DFT results

Task: estimate the HISS result for trigonal V2CoNi2Si4 in P3m1.
Answer: density of states within about 0.4 eV of the Fermi level 0.191 states/eV per atom, spin polarisation near the Fermi level -10.34 % and largest spin moment on one atom 2.045 μB